With r2SCAN+rVV10, we obtain for InGeSe [R-3m] a density of 5.41 g/cm³, an energy above competing phases of 6 meV/atom and a cohesive energy of 3.57 eV/atom.